First-principles data

According to HISS, a three-Ga-backed N dangling-bond trap near the Al2SiO5-on-GaN(0001) interface (1.1 Å into the GaN from interface 2, the N face, (000-1), of GaN against Al2SiO5, total charge +1, reaction: among the atoms of N-H + H on an anion, a step that breaks N-H and O-H and forms N-H and O-H) (remark: one path at one site in one model; a more direct path may be much lower; more than one step, with one saddle converged; the reactants have a lower arrangement; not checked against measurements) has an energy barrier from the initial state to the transition state of 1.92 eV.
According to RPBE, a single Sn adatom on bare WC(0001), ending in W (unreacted with the surface) (remark: the same calculation in r2SCAN+rVV10 missed its lab check) has a binding energy relative to the free atom (positive = bound) of 3.42 eV.
According to r2SCAN+rVV10//rev-vdW-DF2, the reaction TiI4* → TiI3* + I* on Al-terminated γ-TiAl(110) precovered with 17.5 Al per nm² (surface cell area 1.37 nm²) (remark: the same calculation in rev-vdW-DF2 missed its lab check on clean surfaces' barriers; the energy of spin polarization is rev-vdW-DF2's; an adsorbed state may be short-lived; it may split as it lands; the slab's lower magnetic state isn't used; DFT didn't follow the whole path) has an intrinsic activation energy of the surface step, from the adsorbed reactant of 0.06 eV.
According to GGA-PBEsol, InAs (F-43m, No. 216) (constant hydrostatic P = 4 GPa, tension ∥ [111], other σij relaxed, σ and ε referenced to the state under P alone) has a true tensile stress at 15% strain of 12.9 GPa, a true tensile stress at 17.5% strain of 14.1 GPa, a true tensile stress at 20% strain of 14.8 GPa, a true tensile stress at 22.5% strain of 15.1 GPa, a true tensile stress at 25% strain of 15.0 GPa and a true tensile stress at 27.5% strain of 14.8 GPa.
According to B3LYP-D4/C-PCM, the first transition state in the aqueous cleavage of the Si-O bond of Si(OH)3-OTi(OH)3 (a cluster model of a silicate of Ti) by OH⁻ (3 further explicit waters, etchant at 1 mol/L, associative path; at this point: Si-O forms and H transfer) has a Si(central)–O(leaving) bond length of 1.663 Å, an imaginary frequency magnitude of 513 cm^-1, an incipient Si–O bond length of 1.931 Å and an angle between the forming bond and the leaving-group bond of 87 deg.
At the binary-encounter-Bethe (BEB) theory on G0W0 levels//ωB97X-D3(BJ) level, gaseous Ir(O)H2 (name: dihydridooxoiridium) (remark: not checked against measurements) shows a k_ion (Maxwellian electrons, kBT = 2 eV) of 2.5e-16 m³/s, a k_ion (Maxwellian electrons, kBT = 3 eV) of 2e-15 m³/s, a k_ion (Maxwellian electrons, kBT = 5 eV) of 1.2e-14 m³/s and a k_ion (Maxwellian electrons, kBT = 10 eV) of 6.2e-14 m³/s.
At the r2SCAN ΔSCF level, an O atom (neighbours Zn at 2.03 Å (which has 5 O), In at 2.15 Å (5 O), In at 2.16 Å (6 O), In at 2.21 Å (5 O)) in In-Ga-Zn oxide (amorphous, 5:1:6 metal atomic ratio) (undefected host, quenched structure no. 5) (remark: not checked against measurements; a learned potential made the glass) shows an O 1s core-level binding energy shift relative to the O average in the defect-free film of 0.10 eV.
At the PBEsol on HSE06 geometries level, the complex formed by substitutional gallium on the aluminum site and substitutional yttrium on the aluminum site in alpha-Al2O3 (charge +1, spin 1/2, about C1 symmetry, nucleus: Ga with 5 O at 1.84 to 2.10 Å, part of the defect, 2.44 Å from the atom with the most spin) (remark: the isotropic part lacks core polarization) shows a gallium-69 contact hyperfine constant of -24.7 MHz and a ⁶⁹Ga anisotropic hyperfine parameter b (A∥ = a + 2b) of 0.88 MHz.
At the PBE0-D3(BJ) on r2SCAN+rVV10 geometries level, the reaction Y-O + HCl → Y-Cl + H-O of one molecule with one Y-O bond in amorphous Y2O3 (at one 2.32 Å bond picked for a low transition state, with the attacked Y bonded to 6 O, and the leaving O to 3 Y at angles of 96° and 131° to the bond) (remark: a learned potential made the glass; the molecule falls apart with no barrier) shows a calculated zone-centre energy gap of the cell at the product geometry of 6.03 eV.
At the r2SCAN+rVV10 level, the etch step (*Cl)2(*O)2(*OH)InCl → the surface without it + InCl3(g) (InCl3 leaving; once the site has reacted with 3 HCl) on clean (111) face of In2O3 in the bixbyite structure (1.78 nm² surface cell) shows a calculated HOMO–LUMO gap of the thin slab before the step, including surface states of 1.42 eV.
According to BEEF-vdW on rev-vdW-DF2 geometries, an ordered monolayer of the thiol C12H26S (R-SH → RS* + ½ H2, R = dodecyl) on bare Ti(0001) (4.49 molecules per nm², 1 per cell) (remark: not checked against measurements; r2SCAN+rVV10's magnetism here may be an artefact; without spin, though the layer may be magnetic) has a SAM formation energy per molecule vs the unfunctionalized surface and gas-phase precursor (negative if exothermic) of -3.14 eV.
At the r²SCAN level, HfSi2 (Cmcm, No. 63) (C49 (axis setting c < a < b)) shows a cell length a of 3.656 Å, a cell length b of 14.596 Å and a unit-cell edge length c of 3.642 Å.
At the RPBE//rev-vdW-DF2 level, the reaction Co(iPr-amd)2(g) + 2 Al(CH3)3(g) → Co(s) + 2 Al(iPr-amd)(CH3)2(g) + 1/2 CH3CH2CH3(g) + 1/2 CH4(g) (iPr-amd: N,N'-diisopropylacetamidinate) (remark: this method missed its lab check, putting depositions too far uphill) shows an electronic energy change of the reaction, ΔE of -4.64 eV, a Gibbs free energy of reaction at 200 °C and 1 bar partial pressure of each gas of -4.26 eV, a Gibbs free energy of reaction at 300 °C and 1 bar partial pressure of each gas of -4.21 eV and a Gibbs free energy of reaction at 400 °C and 1 bar partial pressure of each gas of -4.15 eV.
According to transition-state theory on HSE06-D3(BJ)//r2SCAN+rVV10 with a ωB97M-V cluster correction, the etch step (*Ge)(*Si)GeF2 + HF(g) → (*Si)GeF3 + *GeH (HF breaking the Ge-Ge back bond; once the site has reacted with 1 F2) on Si0.5Ge0.5(100)-(2×1), with one F on each dimer atom (at the Ge that starts bonded to F at 1.72, F at 1.78, Si at 2.40 and Ge at 2.43 Å, whose 2.43 Å bond breaks, 1.22 nm² cell) (remark: r2SCAN+rVV10 missed its lab check on barriers; one random arrangement of the alloy) has a decadic logarithm of the barrier-crossing frequency per vacant site in s⁻¹ from the gas at 1 Torr and 25 °C of -25.4, a decadic logarithm of the barrier-crossing frequency per vacant site in s⁻¹ from the gas at 1 Torr and 250 °C of -13.4, a decadic logarithm of the barrier-crossing frequency per vacant site in s⁻¹ from the gas at 1 Torr and 600 °C of -6.8, a log10 of the rate constant in s⁻¹ for reaction from the adsorbed state at 25 °C of -22.9, a log10 of the rate constant in s⁻¹ for reaction from the adsorbed state at 250 °C of -7.8 and a log10 of the rate constant in s⁻¹ for reaction from the adsorbed state at 600 °C of 0.3.
At the CCSD(T)//ωB97X-D3(BJ) level, the gas-phase protolysis B(CH3)3 + CH3C(O)OH → B(CH3)2(OC(CH3)(O)) + CH4 shows an enthalpy change of the reaction at 298 K of -112.9 kJ/mol.
According to LAK with a full core hole on r2SCAN geometries, an O atom (neighbours Ga at 1.80 Å (which has 4 O), Ga at 1.81 Å (4 O), Zn at 2.01 Å (4 O)) in amorphous oxide of Ga and Zn in the atomic ratio 2:1 (defect-free quenched configuration #3, spectral broadening 1 eV, measured ZnO peak used as the energy calibration standard) (remark: not checked against measurements; a learned potential made the glass) has a X-ray absorption cross-section σ at O K-edge peak 1 of 3 of 1.06 Mb, a σ_peak (O K-edge, 2nd of 3 peaks) of 1.05 Mb and a σ_abs at the 3rd of 3 O K-edge peaks of 0.42 Mb.
At the r2SCAN+rVV10//rev-vdW-DF2 level, the reaction CH3CHCH2* → CH3CCH2* + H* on Al/Cu-terminated θ-CuAl2(101) (remark: not checked against measurements) shows a ΔE_rxn (species adsorbed separately) of -0.39 eV.
At the r²SCAN level, the recoil ejection of H from the surface of Si(111), with one H on each top Si atom, then modified (added HCl: 3.5 per nm²) (kick along the outward normal to the H atom, which has 1 H-Si bond to the surface and lies 0.20 Å below the highest atom, 1.15 nm² cell at 0 K) shows a hydrogen–silicon bond length to the surface before the kick of 1.48 Å and a pre-recoil Bader charge QB of the H that receives the kick of -0.62 e.
According to optB88-vdW//rev-vdW-DF2, the reaction Si2H6* + Br* → SiH3SiH2* + HBr* on Mo/Si-terminated tetragonal MoSi2(110) (remark: the same calculation in rev-vdW-DF2 missed its lab check; an adsorbate has partly split) has a ΔE‡ from the separately adsorbed reactants of 1.16 eV.
According to LAK on r2SCAN geometries, an O atom (bonded to 4 In; 2.78 Å from the defect) at an O vacancy (charge 0; the missing O was bonded to 3 In; nearest metals In at 1.6 Å, In at 1.9 Å, In at 2.1 Å, In at 3.6 Å and In at 3.6 Å) in amorphous oxide of In and Zn in the atomic ratio 5:1 (remark: such values missed their lab check; a learned potential made the glass; the sign means little, as η is near 1) has a ¹⁷O QCC (C_Q) of -2.21 MHz.
At the PBEsol on r2SCAN geometries level, substitutional copper on the aluminum site in ScAl (Pm-3m, No. 221) (remark: not checked against measurements) shows a dissolution energy of Cu with elemental bulk Cu and Al as reference states of 0.44 eV.
At the ωB97X-D3(BJ) level, the homogeneous gas-phase protolytic reaction between Pt(CH3)(OH)(CO)2 and H2O producing Pt(OH)2(CO)2 and CH4 shows an activation entropy ΔS‡ at 298 K and 1 bar for the singlet pathway from isolated reactants of -148.0 J/(mol K) and a ZPE contribution to ΔH‡ relative to the separated reactants on the singlet surface of -5.5 kJ/mol.
At the GGA-PBEsol level, the band of the O-H stretch of OH bonded to Si (one mode per cell) at the reacting site before the step O-SiMe3* + ZrCp(NMe2)3 → O-Zr(C5H5)(NMe2)2* + SiMe3(NMe2) (earlier: SiMe3(NMe2) binds at O-H and loses NMe2 as HNMe2) on α-cristobalite SiO2(101) surface with 4.9 single silanol groups per nm² (cell area 1.6 nm²) (remark: such values missed their lab check in r2SCAN+rVV10) shows a harmonic normal-mode frequency of 3652 cm^-1.
According to optB88-vdW//rev-vdW-DF2, SiH3I(ads) → SiH3(ads) + I(ads) on Si-terminated Mo5Si3(110) (remark: the same calculation in rev-vdW-DF2 missed its lab check; it probably has a faster way to split; only an estimate, as no saddle converged) has an intrinsic activation energy of the surface step, from the adsorbed reactant of 0.33 eV and a transition-state energy relative to the gas-phase reactant of -0.97 eV.
At the PW6B95-D3(BJ)//ωB97X-D3(BJ) level, the gas-phase abstraction Co(Me-amd)2 + CH3 → Co(CH3NC(CH3)NCH2)(Me-amd) + CH4 (Me-amd: N,N'-dimethylacetamidinate) (remark: the same calculation in ωB97M-V missed its lab check on activation energies) shows a H(TS) − H(separated reactants) at 298 K on the triplet (S = 1) surface of 41.7 kJ/mol.
According to rev-vdW-DF2, the band of the symmetric C-H stretch of CH3 bonded to N (5 modes per cell) at the reacting site after the step Ti(NMe2)4 → Ti(NMe2)3* + NMe2* on clean Ir(111) (cell area 1.0 nm²) (remark: such values missed their lab check in r2SCAN+rVV10; the product may have lower forms) has an intensity-weighted band center in the harmonic approximation of 2843 cm^-1.
According to BEEF-vdW on rev-vdW-DF2 geometries, an ordered monolayer of the alkyne C6H10 (R-C≡CH → RCC* + ½ H2, R = butyl) on clean Al(111) (4.15 molecules per square nanometre, with 2 in the computational cell) (remark: this kind of calculation missed its lab check; such changes were mostly too negative; a thicker slab binds a little more weakly) has a work function change upon coating of -1.07 eV.
According to HSE06 ΔSCF on r2SCAN geometries, the complex formed by substitutional aluminum on the germanium site and substitutional fluorine on the oxygen site in α-quartz GeO2 (P3121, No. 152) (charge 0, atom: F with 1 Ge at 1.82 Å and 1 Al at 1.87 Å, part of the defect) (remark: such values missed their lab check, which had only other elements) has a F 1s core-level binding energy shift relative to substitutional F on the O site in charge state +1 of -0.67 eV.
According to r²SCAN, Bi diffusion along the coincidence interface of Cu(111) with bcc Ta(110) (matched at 14:10 surface cells, rotated by 10.2°, Ta strained by 3.1% and -2.7%) (remark: this method missed its lab check; an idealized interface) has an activation energy for migration of the Bi–vacancy pair on Cu sites along [-101] of 1.49 eV and an activation energy for migration of the Bi–vacancy pair on Cu sites along [1-21] of 1.49 eV.
At the rev-vdW-DF2 level, EtSH adsorbed on bare tetragonal W2N(001), of the β-Mo2N type (coverage 0.68 per nm², reacted: split into C2H5S (on W) and H (on W), 1 S-H bond opened) (remark: the same calculation in r2SCAN+rVV10 missed its lab check; the surface is metastable, as it has a lower form; other products may be lower) shows a reactive adsorption energy from the gas (negative if exothermic) of -2.89 eV.
According to HSE, the complex formed by substitutional gallium on the zirconium site and substitutional germanium on the zirconium site in baddeleyite (ZrO2) (charge 0, spin 1/2, about C1 symmetry, nucleus: Zr with 7 O at 2.09 to 2.25 Å, 3.36 Å from the atom with the most spin) (remark: a lower, rearranged state exists) has a ⁹¹Zr quadrupole coupling constant CQ of -24.1 MHz, a η_EFG of 0.63, a Voronoi spin population of the atom of -0.005 electrons, a l = 0 projected spin population in the atom's PAW sphere of -0.001 electrons and a d-orbital spin population in the atom's PAW sphere of -0.003 electrons.
At the r2SCAN + transition-state theory with a kT/h prefactor level, a C dangling bond (backed by three Si) near the interface of Al2O3 on 4H-SiC(0001) (0.9 Å into the 4H-SiC from interface 2, the C face, (000-1), of 4H-SiC against Al2O3, total charge 0, reaction: C-H → bare C + H in a nearby bond) (remark: one path at one site in one model; may include a change elsewhere in the stack; the same calculation in HSE06 missed its lab check) shows a log10 of the ZPE-corrected forward rate constant in s⁻¹ at 125 °C of -24.0, a log10 of the ZPE-corrected forward rate constant in s⁻¹ at 400 °C of -8.7, a log10 of the backward rate constant in s⁻¹, including ZPE correction, at 125 °C of 5.9 and a log10 of the backward rate constant in s⁻¹, including ZPE correction, at 400 °C of 9.0.